First-principles data

* InTiN2 [P4/mmm], in the unit cell of HfTiN2: PET-OMat-S (machine-learned potential) elastic stiffness c44 72.97 GPa, polycrystalline Poisson's ratio ν (Hill average) 0.336, longitudinal wave velocity of the polycrystalline aggregate 7.269 km s⁻¹, transverse elastic wave velocity in the polycrystal 3.612 km s⁻¹, Debye temperature ΘD from the average sound velocity 546.4 K
* Ti2BiScO6 [R3]: SevenNet-l3i5 (machine-learned potential) elastic stiffness c44 31.19 GPa
* Zn6S3SeTe2 [P3m1]: PET-OMat-S (machine-learned potential) elastic stiffness c44 20.27 GPa
* Be2PI [P3m1], in the unit cell of Be2AsI: LDA (remark: doubtful) elastic stiffness c44 10.94 GPa, polycrystalline Poisson's ratio ν (Hill average) 0.215, longitudinal wave velocity of the polycrystalline aggregate 4.408 km s⁻¹, transverse elastic wave velocity in the polycrystal 2.656 km s⁻¹, Debye temperature ΘD from the average sound velocity 319.9 K